formula  space group  functional  nearest neighbours (Pt–Zn) [Å]  nearest neighbours (Ba–Pt) [Å]
BaPt2Zn3  #12  r²SCAN  2.50  3.31